DFT results

Li2La2Si3 (Cmcm), (010) surface by r²SCAN → γ_surf 1.1 J/m2
BiIrTe (P2_13, no. 198), (211) face by r²SCAN (remark: may be polar) → γ_surf 1.1 J/m2
D019 Fe3Ge (P6_3/mmc, no. 194), (11-20) face by r²SCAN → γ_surf 1.8 J/m2
K2Te3 (Cmc2_1, no. 36), (130) face by r2SCAN+rVV10 → γ_surf 0.3 J/m2